Calculated properties

Compound, Space group, Case, Theory, Remark, Result
the reaction CH3NC(CH3)NCH2* + O* → CH3NC(CH3)NCH* + OH* on Co(0001), -, -, r2SCAN+rVV10//rev-vdW-DF2, not checked against measurements, reaction energy (each species adsorbed separately) -0.14 eV
rutile TiO2 with 1 Ti replaced by Hf in a supercell of 8 formula units, -, "(110) film clamped to the lattice of IrO2, space group Imm2, the ideal rutile cell's axes a ≤ b", PBEsol on r2SCAN+rVV10 geometries, this method missed its lab check; functionals give different space groups; for one orientation of the dopants, optical permittivity along a 7.22; optical permittivity along b 7.22; optical permittivity along c 7.63
Rh3P2, P-4m2, -, r2SCAN+rVV10//rev-vdW-DF2, not checked against measurements; has imaginary modes, harmonic enthalpy of formation at 298 K (from solid Rh and black phosphorus) -0.757 eV/atom
gaseous Mg(SH), -, name: (sulfanyl)magnesium, binary-encounter-Bethe (BEB) theory on Hartree-Fock orbitals with an ωB97M-V threshold, not checked against measurements, "electron-impact ionization rate coefficient (Maxwellian electrons, kT = 2 eV) 1.1e-15 m³/s; electron-impact ionization rate coefficient (Maxwellian electrons, kT = 3 eV) 5.7e-15 m³/s; electron-impact ionization rate coefficient (Maxwellian electrons, kT = 5 eV) 2.4e-14 m³/s; electron-impact ionization rate coefficient (Maxwellian electrons, kT = 10 eV) 8.7e-14 m³/s"
Si4O5N2 film on the Si(001) substrate, -, "Si atom (bonded to 2 O at 1.63 to 1.64 Å, 1 N at 1.72 Å and 1 Si at 2.52 Å; 1.4 Å from the defect's centre; 3.7 Å into the amorphous Si4O5N2 from the interface) at an O vacancy (charge 0; 4.8 Å into the amorphous Si4O5N2 from the interface) in a stack", HSE06 ΔSCF, atoms' shifts narrowly missed their lab check; one small model of the interface; the frozen core made Si's shifts 12% too large in test molecules, core-level Si 2p binding-energy shift (relative to the same atom without the defect) -0.61 eV
InP, -, "Si_P defect, spin magnetic moments of 1 and 0 μB in charge states 0 and -1, respectively", HISS + one-dimensional multiphonon theory with HSE06 coupling, "from an extrapolated curve; near or past the s-wave limit, so it only shows fast capture; such values missed their lab check badly, and real capture can be far faster", direct multiphonon capture cross-section at 300 K (hole capture at charge -1) 6.3e-13 cm²
"fluorinated α-Al2O3(0001), with 15.3 F per nm²", -, "reaction Al(CH3)2* + F* + CH4(g) → Al(CH3)3* + HF(g) at a top Al atom (originally bonded to 3 O and 3 F), 1.37 nm² cell", r2SCAN+rVV10, not checked against measurements, reaction energy of the ligand's uptake 3.79 eV
monoclinic ScAl7N8, Cm, "Ni_Al defect, ordered-alloy cell, site 2a, N coordination number 4, mean interatomic distance to these N atoms 1.91 Å", HSE06, -, "distance from the Ni atom to its nearest neighbour, N (charge -1) 2.00 Å; displacement of the Ni atom from the lattice site (charge -1) 0.06 Å; distance from the Ni atom to its nearest neighbour, N (charge -2) 2.08 Å; displacement of the Ni atom from the lattice site (charge -2) 0.16 Å"
clean Ru(0001) surface, -, "C atom (in C4H10AlO; bonded to 3 H and C; one of 2 alike) of reacted AlMe2(OiPr) (split into C4H10AlO (on Ru) and CH3 (on Ru)), adsorbed at a surface density of 0.99 × 10¹⁴ per cm²", PBEsol ΔSCF on r2SCAN+rVV10 geometries, "its lab check passed, but had no case like this; other products may be lower; a charge-transfer final state, so the main line may lie higher", "core-level C 1s binding energy (from the Fermi level, calibrated to one measured line) 284.85 eV"
Cu, -, "diffusion of Cu-site W via Cu vacancies, path: the lowest for long-range travel", PBEsol, a rival form or path lies close; this method missed its lab check, migration barrier at a hydrostatic volume change of -1.5% 1.129 eV; migration barrier at a hydrostatic volume change of +1.5% 1.164 eV; migration barrier at -2% biaxial strain in the (111) plane in the most favourable orientation 1.040 eV; migration barrier at +2% biaxial strain in the (111) plane in the most favourable orientation 1.089 eV; migration barrier at -1% strain under uniaxial stress along [100] in the most favourable orientation 1.101 eV; migration barrier at +1% strain under uniaxial stress along [100] in the most favourable orientation 1.069 eV
wurtzite Al0.75Sc0.25N with Si on 6.25% of the cation sites and compensating vacancies on 2.08% of the cation sites, -, "(0001) film at +1% biaxial strain, one quasi-random Al32Sc12Si3N48 cell", PBEsol, not checked against measurements, longitudinal sound speed along c at open circuit 8.71 km/s
gaseous TeO, -, name: tellurium monoxide, ωB97M-V//ωB97X-D3(BJ), -, Te 5p share of the extra electron's orbital in the relaxed anion 65 %; O 2p share of the extra electron's orbital in the relaxed anion 31 %; root-mean-square radius of the extra electron's orbital in the relaxed anion 1.8 Å
the reaction SiHCH3* → CH3* + SiH* on Co/Si-terminated CoSi(100), -, -, optB88-vdW//rev-vdW-DF2, the same calculation in rev-vdW-DF2 missed its lab check, activation barrier from the adsorbed reactant 0.96 eV
"(Gd, Nb) co-doped monoclinic ZrO2 (P21/c) with 6.25% Gd and 6.25% Nb on the cation sites", -, "fully relaxed, single Zr28Gd2Nb2O64 SQS", r2SCAN+rVV10, -, density 6.010 g/cm³; effective polar phonon frequency 338 cm-1
sinoite (Si2N2O), -, "Zn_Si defect, spin magnetic moments of 2 and 1 μB in charge states 0 and -1, respectively, metastable in charge state -1", HISS, -, mass-weighted displacement ΔQ between the charge states (0/-1) 1.45 amu^½ Å; largest displacement of an atom between the charge states (0/-1) 0.13 Å
hexagonal InN, P6_3mc, "mixed-type threading dislocation with Burgers vector a+c, Burgers vector 1/3⟨11-23⟩, line along [0001], glide plane (1-100), core structure: 5/7 ring, dipole array with cores 21 Å apart", r²SCAN, "not checked against measurements; the cell has little or no gap, so it may not be converged", core energy (core radius b) 1.702 eV/Å; line energy (core and elastic parts) 2.679 eV/Å
monoclinic HfO2, P21/c, "interstitial Hf, net spin 0 μB at charge +4 and 1 μB at charge +3", r²SCAN, such values missed their lab check, "relaxation energy (charge +4, from the geometry of charge +3) 0.80 eV; Huang Rhys factor (charge +4, from the geometry of charge +3) 19; effective phonon energy (charge +4, along the +4/+3 configuration coordinate) 33 meV; relaxation energy (charge +3, from the geometry of charge +4) 0.80 eV; Huang Rhys factor (charge +3, from the geometry of charge +4) 19; effective phonon energy (charge +3, along the +4/+3 configuration coordinate) 34 meV"
monoclinic HfZrO4, Pc, "La_Zr defect, polar orthorhombic phase, alternating Hf/Zr (001) layers, charge state 0, S = 1/2, approximately C1 symmetry", r2SCAN on HSE06 geometries, "a lower, rearranged state exists", net spin on all the Hf atoms 0.00 electrons; net spin on all the La atoms 0.03 electrons; net spin on all the O atoms 0.99 electrons; net spin on all the Zr atoms -0.02 electrons
gaseous ZnH(OiPr), -, name: hydrido(isopropoxo)zinc, CCSD(T)//ωB97X-D3(BJ), not checked against measurements, vertical ionization energy 9.57 eV; adiabatic ionization energy 9.20 eV
interstitial O in amorphous InGaZnO4, -, "mean over 3 sites with 2 In + 1 Ga around the defect's anion, Fermi level at the conduction band minimum, against ½O2", HSE06, "a learned potential made the glass; not checked against measurements, and a related check on crystals missed", formation energy (charge -2) -1.16 eV
polar orthorhombic (Pca21) Hf0.5Zr0.5O2 with Y on 6.25% of the cation sites and compensating vacancies on 1.56% of the O sites, -, "lattice-matched to the polar phase's (111) plane under +1% biaxial strain, own minimum-energy orientation, cation disorder from a single Hf15Zr15Y2O63 SQS", HSE06 on r2SCAN+rVV10 geometries, not checked against measurements, calculated band gap (counting any defect levels) 4.92 eV
hexagonal CdS, -, Na_Cd defect, r2SCAN+rVV10 with HSE06 band edges, this method missed its lab check, highest stable charge 1 e; lowest stable charge -1 e
amorphous In-Ga-Zn oxide (In:Ga:Zn = 2:1:1), -, "O atom (neighbours Ga at 2.08 Å (which has 4 O), In at 2.10 Å (5 O), In at 2.14 Å (5 O), In at 2.35 Å (6 O); 2.44 Å from the defect) at an O vacancy holding two H (charge +1; as two H on metals; the missing O was bonded to 1 In, 1 Ga and 1 Zn; nearest metals Zn at 1.7 Å, Ga at 2.0 Å, In at 2.3 Å, Ga at 2.8 Å and Zn at 3.6 Å)", LAK on r2SCAN geometries, a learned potential made the glass; the structure isn't a minimum in HSE06; this form is never the stable one in HSE06, net s spin on the atom (in its PAW sphere) 0.003 electrons; net p spin on the atom (in its PAW sphere) 0.062 electrons
gaseous Ir(PF3)2, -, name: bis(trifluorophosphine)iridium, B2GP-PLYP-D3(BJ)//ωB97X-D3(BJ), not checked against measurements, adiabatic ionization energy 7.56 eV; vertical electron affinity 2.18 eV; adiabatic electron affinity 2.97 eV; anion vertical detachment energy 3.67 eV
aqueous cleavage of the Si-O bond of Si(OH)3-OC2H5 (a cluster model of deposited SiO2) by HF2⁻, -, "3 extra explicit H2O, [etchant] = 1 M, associative alternative to the lowest pathway found", ωB97M-V/C-PCM//B3LYP-D4, this method missed its lab check, Gibbs energy barrier at 25 °C (largest rise from the reactants or any minimum reached first) 51.7 kJ/mol
the gas-phase dissociation CCl2BrI⁻ → CClBrI⁻ + Cl, -, -, ωB97M-V//ωB97X-D3(BJ), not checked against measurements, dissociation energy at 0 K 2.43 eV
"gallium and niobium co-doped tetragonal-phase ZrO2 (P42/nmc), at 6.25% and 6.25% of cation sites, respectively", -, "fully relaxed, single Zr28Ga2Nb2O64 SQS", PBEsol, "not checked against measurements; the cell is held, and may deform if free", mean optical permittivity 5.59
gaseous Sc(NCO)2, -, name: bis(isocyanato)scandium, ωB97M-V//ωB97X-D3(BJ), not checked against measurements, adiabatic ionization energy 6.81 eV
interstitially incorporated H2 molecule in amorphous indium-zinc oxide (In:Zn molar ratio of 5:1), -, mean over sites beside voids, HSE06 (relaxed in HSE06), a learned potential made the glass; not checked against measurements, "lowest single-hop barrier (charge 0, from H2 to one H on metal and a hydroxyl) 0.71 eV; lowest single-hop barrier (charge 0, H2 moves to another place) 0.85 eV"
"2×1 dimer-reconstructed (100) face of Si0.5Ge0.5, with one Cl bonded to each dimer atom, once it has adsorbed 0.8 × 10¹⁴ O cm⁻²", -, "removal of one surface atom as SiO(g), 1.23 nm² slab cell", r2SCAN+rVV10, "not checked against measurements; a rebuilt layer, which a real surface needn't reach; an upper bound; one random arrangement of the alloy", "removal energy (at the easiest site found, with any ligands taken from the surface) 4.91 eV"
gaseous CH2FCH=CH2, -, name: 3-fluoropropene, ωB97M-V without VV10//ωB97X-D3(BJ), -, dipole moment 1.76 D; mean static electronic polarizability 6.02 Å³
clean W(110) surface, -, "benzotriazole adsorbed, in-plane cell area 1.13 nm²", optB88-vdW//r2SCAN+rVV10, not checked against measurements, molecular adsorption energy (negative if bound) -3.42 eV